First-principles data

compound; system; method; remark; result
anti-aligned bilayer PtSe₂ under interlayer sliding (initial stacking AbC AcB, final stacking AbC BaC); under +4% biaxial strain, stacking listed bottom to top, anions in uppercase; optB86b-vdW; "the same calculation in r2SCAN+rVV10 missed its lab check; sensitive to the choice of valence shells"; shear domain wall thickness in the FK model 2.74 nm
EI fragmentation MoF₄(OH) + e⁻ → [OH]⁺ + MoF₄ + 2e⁻ (gas phase); -; PBE0-D3(BJ)//ωB97X-D3(BJ); not checked against measurements; thermochemical reaction threshold ΔE(0 K) 16.22 eV
the gas-phase oxidative addition WCp2 + CH3OH → WH(CH3O)Cp2; -; r2SCAN-D4//ωB97X-D3(BJ); "the same calculation in ωB97M-V missed its lab check on transition metals' reaction enthalpies; strong spin-orbit coupling is left out"; enthalpy change from reactants to products at 298 K -164.3 kJ/mol
near-interfacial nitrogen vacancy in the Al₂O₃/GaN(0001) system; 1.5 Å from the Al₂O₃/Ga-face GaN(0001) interface (interface 1), on the GaN side; hybrid DFT (HSE06); "one site in one model; one charge is only metastable; the defect moves or rebonds away from this site; includes a wider rearrangement of the stack; this method missed its lab check"; "E_t − E_v (+1/0), GaN 3.91 eV; E_t − E_v (+1/-1), GaN 3.32 eV"